4H-silicon carbide, point defect Mn_Si, 4H structure, k site of the Si sublattice, defect charge -1, 4 unpaired spins
functional: HSE06 hybrid DFT
remark: its small supercell probably lowers the symmetry; rough, as its electronic state depends on the k-points
Mn self-force constant along the softest principal axis: 13.2 eV/Å²
Mn self-force constant in the principal direction of intermediate stiffness: 18.1 eV/Å²
on-site spring constant k_max of manganese in the direction of greatest stiffness: 18.6 eV/Å²

germanium, point defect Mn_Ge, charge state 0, 3 unpaired spins
functional: r2SCAN meta-GGA
Mn self-force constant along the softest principal axis: 8.3 eV/Å²
Mn self-force constant in the principal direction of intermediate stiffness: 8.3 eV/Å²
on-site spring constant k_max of manganese in the direction of greatest stiffness: 10.4 eV/Å²